Simulation summary

amorphous InGaZnO$_4$, O atom (bonded to 1 Ga and 3 Zn; 2.94 Å from the defect) at an O vacancy holding two H (charge 0; as two H on metals; the missing O was bonded to 2 In, 1 Ga and 1 Zn; nearest metals In at 2.1 Å, Zn at 2.2 Å, Ga at 2.3 Å, In at 2.6 Å and Zn at 3.0 Å) by LAK on r2SCAN geometries (remark: such values missed their lab check; a learned potential made the glass) => quadrupole coupling C_Q of ¹⁷O 4.30 MHz